Calculated properties

| Crystal | Case | Method | Remark | Arrhenius E_a of the reaction from the adsorbed state at 250 °C [eV] | log10(ν / s⁻¹) of the reaction out of the adsorbed state at 250 °C | log10 of the forward rate constant from the adsorbed state (s⁻¹) at 250 °C | log10 γ (γ = reaction probability per collision) at 250 °C |
|---|---|---|---|---|---|---|---|
| methylated amorphous SiO2 as a model for SiOCH, with 2.8 Si–CH3 nm⁻² and 1.4 OH nm⁻² | reaction Ru(dmbd)(CO)3 → Ru(dmbd)(CO)2* + CO (Ru(dmbd)(CO)3 = tricarbonyl(2,3-dimethylbutadiene)ruthenium) at a full inhibitor layer of (dimethylamino)trimethylsilane (bound by SiMe3(NMe2) + H* → SiC3H9* + C2H7N; 0.7 per nm²), 1.45 nm² cell, gas at 10 Pa | transition-state theory on r2SCAN+rVV10 | not checked against measurements; from a constrained structure, not a true saddle; one patch of a glass that a learned potential made; the slab may have a lower form; with estimated vibrations | 1.86 | 13.0 | -4.9 | -18.7 |